First-principles data

formula & symmetry & system & theory & remark & result \\
\hline
a free-standing (100) film of 6 cation layers cut from polar orthorhombic (Pca21) HfO2 & - & polar axis c, with 1 × (3 O replaced by 2 N) on each face per 25 Å² cell & r²SCAN+rVV10 & not checked against measurements; the bare film is only metastable & energy change from the bare film (per 3 O replaced by 2 N, taking up NH3 and giving off H2O, negative if favorable) 5.483 eV; change in ionisation energy from the bare film (from the bulk band edge, mean of both faces) 0.20 eV \\
2-atom Sn cluster on bare β-Si3N4(0001) & - & lowest form found, unreacted with the surface & r²SCAN+rVV10 & this method missed its lab check; the surface is metastable, as it has a lower form & binding energy per atom against isolated adatoms (positive if bound) 0.25 eV; energy to detach one atom as an isolated adatom 0.50 eV; binding energy per atom against free atoms (positive if bound) 4.26 eV \\
subsurface interstitial F under the Mo(100) surface & - & the most weakly bound atom of an adsorbed layer of 10.1 F atoms/nm² (8 per cell), with the others left on the surface, most stable site up to 2.15 Å deep & RPBE on rescaled rev-vdW-DF2 geometries & the same calculation in rev-vdW-DF2 missed its lab check on pure metals & energy relative to F on the surface 4.31 eV \\
hydroxylated (101) face of α-cristobalite SiO2 with 4.9 OH nm⁻² present as single silanols & - & band of the O-H stretch of hydrogen-bonded OH bonded to Al and Si (one mode per cell) at the reacting site after the step O-SiMe3* + AlCl3 → O-AlCl2* + SiMe3Cl (earlier: SiMe3(NMe2) binds at O-H and loses NMe2 as HNMe2), 1.6 nm² cell & r²SCAN+rVV10 & not checked against measurements; the product may have lower forms & infrared intensity (per cell, field normal to the surface) 1.3 km/mol \\
bare Rh(111) & - & band of the antisymmetric Mo-O stretch of O bonded to Mo and Rh (one mode per cell) at the reacting site after the step MoO2Cl2 → MoO2Cl* + Cl*, 1.0 nm² cell & rev-vdW-DF2 & the product may have lower forms & mean length of the stretching bonds 1.771 Å \\
Si0.5Ge0.5(100)-2×1 with 1 ML of H (one on every dimer atom) & - & F atom (in F3S; bonded to S; F-S 1.75 Å; one of 2 alike) of reacted SF4 (split into F3S (on Ge) and F (on Si)), coverage 0.82 per nm² & PBEsol ΔSCF on r²SCAN+rVV10 geometries & not checked against measurements; one random arrangement of the alloy; other products may be lower & core-level F 1s binding-energy shift (relative to F bonded to S in gaseous SF4, a mean over 4 such atoms) -5.07 eV \\
amorphous oxide with a metal composition of In:Ga:Zn = 5:1:6 & - & O atom (neighbours Zn at 1.85 Å (which has 3 O), Ga at 1.85 Å (4 O), Zn at 2.00 Å (4 O), Zn at 2.40 Å (4 O); 3.93 Å from the defect) at an O vacancy (charge +2; the missing O was bonded to 1 In and 3 Zn; nearest metals Zn at 2.2 Å, In at 2.3 Å, Zn at 2.3 Å, Zn at 2.9 Å and Zn at 3.7 Å), 1 eV broadening, energy scale calibrated to ZnO's measured peak & LAK with a full core hole on r²SCAN geometries & such values missed their lab check; a learned potential made the glass; includes a lasting rearrangement of the glass & onset of the O K-edge absorption (where the cross-section reaches 0.25 Mb) 532.18 eV; centroid of the O K-edge absorption (over 528 to 548 eV) 538.54 eV; peak energy of the O K-edge absorption (1st of 4 peaks) 534.5 eV; peak energy of the O K-edge absorption (2nd of 4 peaks) 537.9 eV; peak energy of the O K-edge absorption (3rd of 4 peaks) 542.2 eV; peak energy of the O K-edge absorption (4th of 4 peaks) 545.0 eV \\
θ-alumina & - & N substitutional on O next to a N substitutional on O (N_O–N_O), charge +1, spin 1/2, on the O site with 3 Al at a mean 1.79 Å and the O site with 3 Al at a mean 1.79 Å, about C2h symmetry, nucleus: Al with 5 O at 1.85 to 2.00 Å and 1 N at 2.04 Å, 2.04 Å from the atom with the most spin, mean of 2 alike & DD-PBE0 on HSE06 geometries & this charge is never the stable one; the isotropic part lacks core polarization & isotropic ²⁷Al hyperfine coupling a -12.1 MHz; axial ²⁷Al hyperfine coupling b (A∥ = a + 2b) 0.47 MHz \\
interstitial H near the interface of HfO2 on Ge(001) & - & 1.2 Å into the Ge from interface 2, the lower (001) face of Ge against HfO2, bonded to 1 O at charge +1, bonded to 1 O at charge -1 & DFT-r2SCAN & one site in one model; one charge is only metastable; includes a wider rearrangement of the stack; its depth differs with its charge; the same calculation in HSE06 missed its lab check & transition level above valence band of Ge (+1/0) 0.61 eV \\
uncoated wurtzite-phase ZnO (10-10) & - & ordered monolayer of the amine C10H6F17N (R-NH2 → RNH2*, R = 1H,1H,2H,2H-perfluorodecyl), 1.99 molecules per nm², 1 per cell & optB88-vdW on rev-vdW-DF2 geometries & not checked against measurements & reaction energy per molecule (from the uncoated surface and the gas, negative if favourable) -2.72 eV \\
amorphous oxide with a metal composition of In:Ga:Zn = 2:3:1 & - & O atom (bonded to 3 In; 2.82 Å from the defect) at an O vacancy holding one H (charge -1; as H on metal; the missing O was bonded to 2 In, 1 Ga and 1 Zn; nearest metals In at 2.1 Å, Zn at 2.1 Å, Ga at 2.3 Å, In at 2.9 Å and Ga at 3.4 Å) & DFT-r2SCAN & not checked against measurements; a learned potential made the glass; it may ionize in a larger cell; metals trap two of the electrons, and in HSE06 such forms are almost never as stable as charge +1; without the cell's charged background, about 0.2 eV higher per unit of positive charge; with the core hole its sign may differ & initial-state O 1s binding-energy shift (relative to its element's mean in the defect-free film) -0.17 eV; initial-state O 1s binding-energy shift (relative to the same atom without the defect) 0.27 eV \\
the gas-phase dissociation W(CO)5(NH3)⁻ (in loosely held pieces) → W(CO)5⁻ + NH3 & - & - & ωB97M-V//ωB97X-D3(BJ) & not checked against measurements & dissociation energy at 0 K 0.17 eV \\
orthorhombic disilicon dinitride oxide & Cmc21 & Cr at an interstitial site (Cr_i), in the lowest form on its migration path & DFT-HSE06 & not checked against measurements & relaxation volume (charge +1, Fermi level at the valence band top) -1.8 Å³; relaxation volume (charge +1, Fermi level at the conduction band bottom) 7.4 Å³ \\
gallium arsenide & - & Sn substitutional on As (Sn_As), charge 0, spin 1/2, about C1 symmetry, nucleus: As with 4 Ga at 2.45 to 2.47 Å, 4.05 Å from the atom with the most spin & r²SCAN on HSE06 geometries & probably depends on the cell's size; sensitive to the k-mesh; the isotropic part lacks core polarization; in a test radical the isotropic part was over 25% off the all-electron value & isotropic ⁷⁵As hyperfine coupling a 22.4 MHz; axial ⁷⁵As hyperfine coupling b (A∥ = a + 2b) 20.0 MHz \\
La atom dissolved interstitially in amorphous SrTiO3 & - & charge +3, mean over cells & r²SCAN+rVV10 on r²SCAN geometries & not checked against measurements; a learned potential made the glass; a lower path may be missing & barrier to migrate 10 Å from its lowest site 4.51 eV \\
InN(0001):H & - & reaction B(C2H5)3(g) + H* → B(C2H5)2* + C2H6(g) (exchange with a surface group; the molecule's C atom bonds to the surface group's H atom, and the rest of the molecule stays on the surface) at a surface In atom, H on three top atoms in four, 1.30 nm² cell & rev-vdW-DF2//r²SCAN+rVV10 & not checked against measurements & activation barrier (from the adsorbed state) 0.82 eV; transition-state energy (relative to the separated reactants) 0.23 eV; reverse barrier (from the adsorbed products) 0.63 eV; overall barrier (largest rise from any state to a later one, desorption included) 0.82 eV \\
the reaction cyclo[CH(SiH)CHCHCHCH]* → (Cp)* + SiH* on Si/Ti-terminated Ti5Si3(0001) & - & - & harmonic transition-state theory on RPBE//rev-vdW-DF2 & the program warned about an electronic state & log10 of the forward rate constant in s⁻¹ (200 °C) 11.7; log10 of the forward rate constant in s⁻¹ (300 °C) 12.0; log10 of the forward rate constant in s⁻¹ (400 °C) 12.3; log10 of the backward rate constant in s⁻¹ (300 °C, per site at unit coverages) 1.7 \\
In2O3 with an amorphous structure & - & O atom (bonded to 3 In; 3.32 Å from the defect) at an O vacancy with one H 3.3 Å away (charge -1; as H on metal; the missing O was bonded to 3 In; the metals nearest to the vacant site are In at 1.4 Å, In at 1.9 Å, In at 2.3 Å, In at 3.1 Å and In at 3.8 Å) & HSE06 on r²SCAN geometries & such values missed their lab check; a learned potential made the glass; metals trap two of the electrons, and in HSE06 such forms are almost never as stable as charge +1 & quadrupole coupling C_Q of ¹⁷O 4.61 MHz \\
4H-silicon carbide & P63mc & Pd substitutional on Si (Pd_Si), 4H polytype, charge -2, spin 1, on the hexagonal site of Si, about C3v symmetry, nucleus: C with 3 Si at 1.80 Å and 1 Pd at 2.14 Å, 2.14 Å from the atom with the most spin & r²SCAN on HSE06 geometries & the ground state is unsure; in a test radical the isotropic part was over 25% off the all-electron value & isotropic ¹³C hyperfine coupling a -1.79 MHz; axial ¹³C hyperfine coupling b (A∥ = a + 2b) -0.41 MHz \\
magnesium aluminate spinel & Fd-3m & Ru substitutional on Mg (Ru_Mg) & DD-RSH-CAM & - & distance from the Ru atom to its nearest neighbour, O (charge -3) 1.94 Å; displacement of the Ru atom from the lattice site (charge -3) 0.77 Å \\
SiH2I2 adsorbed on Si-terminated tetragonal MoSi2(112) precovered with 3.6 (Cp) per nm² & - & 1.65 nm² cell & rev-vdW-DF2 & this method missed its lab check on clean surfaces; the search may have missed a lower arrangement of the layer; the clean surface's cell may differ in width & change in adsorption energy from the clean surface (positive if weaker) 0.23 eV \\
gas-phase ion-pair formation e⁻ + PtCl2(tmeda) → PtCl(tmeda)⁺ + Cl⁻ + e⁻ & - & tmeda: tetramethylethylenediamine & B2GP-PLYP-D3(BJ)//ωB97X-D3(BJ) & not checked against measurements & thermochemical threshold energy at 0 K 6.38 eV \\
N vacancy near the interface of pseudomorphic Al0.5Ga0.5N on GaN(0001) & - & 3.6 Å into the GaN from interface 2, the N face, (000-1), of GaN against Al0.5Ga0.5N, at a site bonded to 4 Ga & DFT-HSE06 & one site in one model; this method missed its lab check & mass-weighted displacement ΔQ between the charge states (+3/+1) 7.7 amu^½ Å \\
aqueous conversion of [Hf(C6H10NO4)(OH)(H2O)2] (distorted capped trigonal prismatic, singlet, ligand bound by 2 alcohol O, 1 amine N and 1 carboxyl O) to [Hf(C6H10NO4)(OH)(H2O)] (octahedral, singlet, ligand bound by 2 alcohol O, 1 amine N and 1 carboxyl O) & - & balanced by liquid water; ligand, in any protonation state: bicinate & ωB97M-V/SMD//B3LYP-D4 with no outer waters & not checked against measurements & standard Gibbs energy change at 25 °C 0.0 kJ/mol \\